[r2SCAN meta-GGA] Ag substituting for Cu at the (211) twin boundary in θ-CuAl2, solute coverage of one atom per 0.74 nm² (remark: not checked against measurements): change in Griffith work of interfacial separation per solute atom (Rice-Wang, negative if embrittling), solute at the energetically preferred site on either fracture surface = -0.71 eV, ΔW_sep per unit area with the solute on its preferred fracture surface, at the most stable site = -0.15 J m⁻², surface binding energy of the solute with respect to a substitutional site in bulk CuAl2, most stable site on either fracture surface, negative for binding = -0.88 eV
[HSE06 on r2SCAN geometries] a-In-Zn-O (cation ratio In:Zn = 5:1), O atom (bonded to 4 In at 2.15 to 2.22 Å), no defects, quench #7 (remark: such values missed their lab check; a learned potential made the glass; the sign means little, as η is near 1): ¹⁷O C_Q = 1.38 MHz